Q: What does r²SCAN with semicore states give for an O atom (bonded to 1 In and 2 Ga at 1.89 to 2.12 Å) in a-InGaZnO4 (low density, 4.75 g/cc) (pristine structure from quench run 5) (remark: such values missed their lab check; a learned potential made the glass)?
A: The quadrupole coupling C_Q of ¹⁷O is 4.96 MHz.

Q: What does LAK on r²SCAN geometries give for an O atom (bonded to 2 In and 1 Ga; 3.74 Å from the defect) at an O vacancy (charge 0; the missing O was bonded to 4 In; nearest metals In at 1.7 Å, In at 1.9 Å, In at 2.4 Å, In at 2.7 Å and In at 3.6 Å) in amorphous In-Ga-Zn-O (In:Ga:Zn = 2:1:1) (remark: such values missed their lab check; a learned potential made the glass)?
A: The quadrupole coupling C_Q of ¹⁷O is 3.45 MHz.

Q: What does LAK on r²SCAN geometries give for an O atom (bonded to 3 Ga; 3.22 Å from the defect) at an O vacancy (charge 0; the missing O was bonded to 2 In and 1 Ga; nearest metals In at 1.8 Å, In at 2.3 Å, Ga at 3.0 Å, Ga at 3.1 Å and Ga at 3.3 Å) in In-Ga-O in the amorphous phase (In:Ga at. ratio 1:1) (remark: such values missed their lab check; a learned potential made the glass)?
A: The quadrupole coupling C_Q of ¹⁷O is 6.03 MHz.

Q: What does r²SCAN with semicore states give for an O atom (bonded to 1 In, 1 Ga and 2 Zn at 1.91 to 2.25 Å) in amorphous In-Ga-Zn-O (In:Ga:Zn = 1:1:2) (pristine structure from quench run 1) (remark: such values missed their lab check; a learned potential made the glass; the sign means little, as η is near 1)?
A: The quadrupole coupling C_Q of ¹⁷O is 1.61 MHz.